Calculated properties

BaLaBS4 (C2/m, no. 12) by vdW-DF-C09 => conduction-band effective mass 0.82 mₑ